First-principles data

Within PET-OMat-S (machine-learned potential), a neutral vacancy on the Zr sublattice (V_Zr) in Zr2GeSiS2 (P-4m2) (vs. pure elements, 24 atoms/cell) is found to have a defect formation energy of 4.08 eV.
Within GGA-PBEsol, a neutral vacancy on the Ga sublattice (V_Ga) (site 1 of 3) in Ga3Al3P2As4 (P3m1) (vs. pure elements, 36 atoms/cell) (remark: doubtful) is found to have a defect formation energy of 3.24 eV.
A neutral vacancy on the C sublattice (V_C) in rock-salt TaC (Fm-3m) (32-atom host supercell, Ta-rich regime) was studied in PET-OMAD-S (machine-learned potential), where its defect formation energy equals -0.86 eV.
Within GGA-PBEsol, a neutral vacancy on the W sublattice (V_W) (next to 8 W) in NbW3 (P4/mmm) (32-atom host supercell, Nb-rich regime) is found to have a defect formation energy of 4.87 eV.
Within MS2, a neutral vacancy on the Nb sublattice (V_Nb) in KNbO3 (Pm) (vs. pure elements, 30 atoms/cell) (remark: doubtful: it includes the strain energy of another functional's geometry) is found to have a defect formation energy of 13.36 eV.
Within SevenNet-l3i5 (machine-learned potential), a neutral Pd-on-S antisite (site 3 of 3) in Ta2PdS6 (C2/m) (27-atom cell, from the pure elements) (remark: doubtful: it includes the strain energy of another functional's geometry) is found to have a defect formation energy of 1.34 eV.
Within LAK, a neutral vacancy on the N sublattice (V_N) (site 8 of 16) in Si2GeN4 (P1) (vs. pure elements, 28 atoms/cell) (remark: doubtful: it includes the strain energy of another functional's geometry) is found to have a defect formation energy of 4.62 eV.
A neutral vacancy on the Ge sublattice (V_Ge) in BaSrGe2O6 (P4/mmm) (vs. pure elements, 40 atoms/cell) was studied in GGA-PBEsol (remark: doubtful), where its defect formation energy equals 7.97 eV.
A neutral Ga vacancy (site 1 of 2) in Ga2Al3P5 (Cm) (30-atom cell, from the pure elements) was studied in r²SCAN+D3(BJ) (remark: doubtful: it includes the strain energy of another functional's geometry), where its defect formation energy equals 5.03 eV.
A neutral As interstitial in As2Sb2SeTe5 (Cm) (30-atom cell, from the pure elements) was studied in PBE+D3 (remark: doubtful: it includes the strain energy of another functional's geometry), where its defect formation energy equals 1.09 eV.
A neutral vacancy on the Zr sublattice (V_Zr) in HfZrN2 (P4/mmm) (biaxially strained by +1% in the (001) plane, supercell of 32 atoms, pure-element chemical potentials) was studied in GGA-PBEsol (remark: doubtful), where its defect formation energy equals 3.30 eV.
Within PET-OMAD-S (machine-learned potential), a neutral C vacancy (site 2 of 2) in Nb2CN (Imma) (32-atom cell, from the pure elements) is found to have a defect formation energy of 0.23 eV.
Within r²SCAN+D4, a neutral vacancy on the Te sublattice (V_Te) (site 3 of 3) in In4Te5S (Cm) (vs. pure elements, 30 atoms/cell) (remark: doubtful: it includes the strain energy of another functional's geometry) is found to have a defect formation energy of 1.15 eV.
A neutral La-on-Al antisite defect (La_Al) in La2Al2I (P63/mmc) (vs. pure elements, 30 atoms/cell) was studied in GGA-PBE (remark: doubtful: it includes the strain energy of another functional's geometry), where its defect formation energy equals 2.97 eV.
Within r2SCAN meta-GGA, a neutral vacancy on the N sublattice (V_N) in sinoite (Si2N2O) (vs. pure elements, 30 atoms/cell) (remark: doubtful: it includes the strain energy of another functional's geometry) is found to have a defect formation energy of 6.06 eV.
A neutral vacancy on the B sublattice (V_B) (next to 5 B and 1 P) in B6P (R-3m) (28-atom host supercell, P-rich regime) was studied in GGA-PBEsol (remark: doubtful: it includes the strain energy of another functional's geometry), where its defect formation energy equals 4.64 eV.